DFT results

crystal  space group  case  theory  result
tetragonal Cs₃MnBr₅  I4/mcm, No. 140  -  r2SCAN+U+rVV10  valence band edge splitting ΔEv between spin channels 0.06 eV; spin splitting between the conduction band edges 0.04 eV
hexagonal Cu₆ZnSi  P6̄m2, No. 187  -  DFT (r2SCAN)  rigidity modulus 51.5 GPa; E 139 GPa; transverse contraction ratio 0.35; mass density 8.41 g/cm³; bulk modulus 159 GPa; AU 0.40
CeHo3S6  P21/m  -  DFT (r2SCAN)  number of electrons in occupied 5d states per Ce atom 1.7; number of electrons in occupied 4f states per Ce atom 1.2; centroid of the occupied Ce 4f PDOS (E_VBM = 0) -0.23 eV; number of electrons in occupied 5d states per Ho atom 1.8; number of electrons in occupied 3p states per S atom 4.7; centroid of the occupied S 3p PDOS (E_VBM = 0) -3.02 eV
SrIr4In8  I4/mmm  193Ir Mössbauer spectrum  DFT (r2SCAN)  isomeric shift of iridium referred to Ir metal -1.25 mm/s